First-principles data

Mo2STe3 (P3m1), Sb substituting for S, 1 in 4 by LDA => energy of substitution 1.98 eV
BP (R-3m), (11-20) surface, 8.1 Å film by PBE => average nearest-neighbor distance ⟨d$_{NN}$⟩ 1.818 angstrom, z$_{max}$ − z$_{min}$ of the slab's atomic positions 6.783 angstrom, separation of the closest pair of atoms 1.657 angstrom